Simulation summary

| crystal | symmetry | system | functional | intragrain lattice thermal conductivity along a for a grain size of 100 nm [W/mK] | lattice thermal conductivity along the b axis within a single 100 nm grain [W/mK] | κL ∥ c (within one 100 nm grain) [W/mK] |
|---|---|---|---|---|---|---|
| orthorhombic Mn2(HPO3)F2 | Pnma, No. 62 | at 300 K | r²SCAN+U | 2.7 | 2.9 | 2.3 |
| monoclinic Ni2Ge3O8 | C2/m, No. 12 | at 300 K | r²SCAN+U | 5.7 | 11 | 11 |